Simulation summary

According to DFT-HSE06, O$_{C}$ in carbon [Fd$\bar{3}$m, #227] (chemical potentials referenced to the elemental phases) (remark: not checked against measurements) has a defect formation energy at mid-gap of 5.31 eV, a stable charge state q at midgap E$_{F}$ of 0.00 e, a formation energy at the VBM for charge state +2 of 2.95 eV, a formation energy at the VBM for charge state +1 of 3.29 eV, a formation energy at the VBM for charge state 0 of 5.31 eV and a formation energy at the VBM for charge state -1 of 9.45 eV. At the PBEsol on HSE06 geometries level, the B$_{C}$-O$_{i}$ complex in 4H-carborundum (4H, charge state 0, S = 1/2, hexagonal C site, approximately Cs symmetry) (remark: this charge is never the stable one) shows a N↑ − N↓ summed over all B atoms of 0.39 electrons, a N↑ − N↓ summed over all C atoms of 0.26 electrons, a N↑ − N↓ summed over all O atoms of 0.09 electrons and a N↑ − N↓ summed over all Si atoms of 0.26 electrons. According to r²SCAN+rVV10//rev-vdW-DF2, the reaction Ru(Me-amd)2(CO)* → Ru(Me-amd)(CO)* + Me-amd* on Ru(10-15) (Me-amd: N,N'-dimethylacetamidinate) (remark: the same calculation in rev-vdW-DF2 missed its lab check; the barrier may be too low, as DFT didn't follow the whole path) has a transition-state energy relative to the adsorbed reactant of 0.02 eV. According to DFT-HSE06, interstitial H near the interfaces of HfO$_{2}$ on an interfacial SiO$_{2}$ layer on Si(001) (interface 1 (upper (001) face of Si, against SiO$_{2}$), 1.0 Å deep in Si, 2 bonded Si neighbours when charged +1, 1 when charged -1) (remark: one site in one model; this method missed its lab check) has a 29Si isotropic hyperfine interaction at the main spin-bearing atom, charge state 0 of -101.6 MHz.